Computed values

formula; space group; system; functional; result; expt.
Co3NSe; Fd-3m, cubic; -; PBEsol; "density ρ 7.98 g/cm³; D(E_F) 1.09 per eV per atom"; -
Na2Sc2Sb2O; I4/mmm, tetragonal; -; r²SCAN+rVV10; "density ρ 4.62 g/cm³; signed distance to the hull of all other phases (positive above) 197 meV/atom; cohesive energy 4.11 eV per atom; D(E_F) 0.05 per eV per atom"; -
ScAlSi; Cmcm, orthorhombic; -; r2SCAN; "density ρ 3.18 g/cm³; signed distance to the hull of all other phases (positive above) 147 meV/atom; cohesive energy 4.57 eV per atom; D(E_F) 0.35 per eV per atom"; -
SrIrAs; P213; -; r2SCAN; "density ρ 8.42 g/cm³; signed distance to the hull of all other phases (positive above) -36 meV/atom; cohesive energy 4.83 eV per atom; D(E_F) 0.21 per eV per atom"; -
LiBaBr3; P-62c, hexagonal; -; r2SCAN; "density ρ 4.48 g/cm³; signed distance to the hull of all other phases (positive above) 49 meV/atom; cohesive energy 3.70 eV per atom"; -
USb; R-3m, rhombohedral; -; PBE; "density ρ 10.11 g/cm³; signed distance to the hull of all other phases (positive above) 42 meV/atom; cohesive energy 4.68 eV per atom; D(E_F) 1.19 per eV per atom"; "USb (Fm-3m): cohesive energy 930 kJ/mol (heats of formation); USb (NaCl type, Fm-3m): density 9.98 g/cm³"
BaAl3Ge3; Pm-3n, cubic; -; r2SCAN; "density ρ 4.12 g/cm³; signed distance to the hull of all other phases (positive above) 74 meV/atom; cohesive energy 3.77 eV per atom; D(E_F) 0.14 per eV per atom"; -
NiFe(PO4)F; C2/c, monoclinic; -; PBE+U; density ρ 3.98 g/cm³; -
LuAlO3; P63/mmc; -; r2SCAN; "density ρ 7.35 g/cm³; signed distance to the hull of all other phases (positive above) 83 meV/atom; cohesive energy 6.82 eV per atom"; LuAlO3 (perovskite, Pnma): density 8.3 g/cm³ (single crystal, Ce-activated)
FeGaCl3; P-1, triclinic; -; r²SCAN+U+rVV10; density ρ 3.39 g/cm³; -
RbFeCuAs2; I-4m2, tetragonal; -; r2SCAN; "density ρ 5.19 g/cm³; cohesive energy 3.35 eV per atom; D(E_F) 0.48 per eV per atom"; -
D019 MoIr3; -; -; r2SCAN; "density ρ 19.42 g/cm³; cohesive energy 7.11 eV per atom; D(E_F) 0.53 per eV per atom"; -
MoMn3B4; Pmm2, orthorhombic; -; r2SCAN; "density ρ 7.02 g/cm³; signed distance to the hull of all other phases (positive above) 18 meV/atom; cohesive energy 5.48 eV per atom; D(E_F) 0.28 per eV per atom"; -
Hf2CoAl3; R-3m; -; r2SCAN; "density ρ 8.50 g/cm³; signed distance to the hull of all other phases (positive above) 13 meV/atom; cohesive energy 5.21 eV per atom; D(E_F) 0.53 per eV per atom"; -
LaOI; P4/nmm; -; r2SCAN; "density ρ 5.65 g/cm³; cohesive energy 5.75 eV per atom"; -
CrF3; R-3c, rhombohedral; -; r2SCAN; "density ρ 3.87 g/cm³; cohesive energy 4.64 eV per atom"; density 3.78 g/cm³ (specific gravity, anhydrous), cohesive energy 4.35 eV per atom (heats of formation)
K2PdBr2Cl2; C2, monoclinic; -; r2SCAN; "density ρ 3.17 g/cm³; signed distance to the hull of all other phases (positive above) 38 meV/atom; cohesive energy 3.03 eV per atom"; -
Mg2SnS4; I-4, tetragonal; -; r²SCAN+rVV10; "density ρ 2.89 g/cm³; signed distance to the hull of all other phases (positive above) 93 meV/atom; cohesive energy 3.87 eV per atom"; Mg2SnS4 (orthorhombic, Pnma): density 3.237 g/cm³ (single crystal, calculated from X-ray cell)
La2CuAuSe4; Pma2; -; r²SCAN+rVV10; "density ρ 7.34 g/cm³; signed distance to the hull of all other phases (positive above) 45 meV/atom; cohesive energy 4.90 eV per atom"; -
KPF6; Cmc21, orthorhombic; -; r2SCAN; "density ρ 2.61 g/cm³; cohesive energy 4.20 eV per atom"; KPF6 (phase not stated): density 2.591 g/cm³
VSb; Cmcm, orthorhombic; no spin; r2SCAN; "density ρ 7.22 g/cm³; cohesive energy 3.57 eV per atom; D(E_F) 1.382 per eV per atom"; -
Zr2BSe2; P-3m1, trigonal; -; r²SCAN+rVV10; "density ρ 5.65 g/cm³; signed distance to the hull of all other phases (positive above) 377 meV/atom; cohesive energy 5.80 eV per atom; D(E_F) 0.38 per eV per atom"; -
CdSO4; Cmcm; -; r2SCAN; "density ρ 4.73 g/cm³; signed distance to the hull of all other phases (positive above) 6 meV/atom; cohesive energy 4.09 eV per atom"; CdSO4 (orthorhombic, Pmn21): density 4.69 g/cm³ (298 K)
TlHgCl2; I4/mmm; -; r²SCAN+rVV10; "density ρ 7.02 g/cm³; signed distance to the hull of all other phases (positive above) 55 meV/atom; cohesive energy 2.35 eV per atom"; -
EuAgP; P63/mmc, hexagonal; -; r2SCAN; "density ρ 7.28 g/cm³; signed distance to the hull of all other phases (positive above) -6 meV/atom; cohesive energy 3.71 eV per atom; D(E_F) 0.13 per eV per atom"; -
K3Fe2F7; I4/mmm, tetragonal; -; r²SCAN+U; "density ρ 3.30 g/cm³; signed distance to the hull of all other phases (positive above) 0 meV/atom"; -
GdPdPt3; C2, monoclinic; -; r2SCAN; "density ρ 15.70 g/cm³; cohesive energy 5.85 eV per atom; D(E_F) 0.71 per eV per atom"; -
Ni3CoO4; Pm-3m, cubic; -; r²SCAN+U; "density ρ 6.69 g/cm³; signed distance to the hull of all other phases (positive above) 7 meV/atom"; -
LaAuAs; P63/mmc, hexagonal; -; r2SCAN; "density ρ 9.43 g/cm³; cohesive energy 4.56 eV per atom; D(E_F) 0.09 per eV per atom"; -
La2Ir2Zn; Immm, orthorhombic; -; r2SCAN; "density ρ 10.97 g/cm³; signed distance to the hull of all other phases (positive above) -5 meV/atom; cohesive energy 5.44 eV per atom; D(E_F) 0.65 per eV per atom"; -
Tl5ScO4; C2/c, monoclinic; -; r²SCAN+rVV10; "density ρ 9.34 g/cm³; cohesive energy 4.17 eV per atom"; -
BaSiOS2; P212121, orthorhombic; -; PBE; "density ρ 3.30 g/cm³; signed distance to the hull of all other phases (positive above) 9 meV/atom; cohesive energy 5.12 eV per atom"; -